First-principles data

1. InAl3As4 [P-43m], Er on In's site, an ordered alloy: DFT-r2SCAN Bader charge of the Er atom (defect charge 0) 1.72 e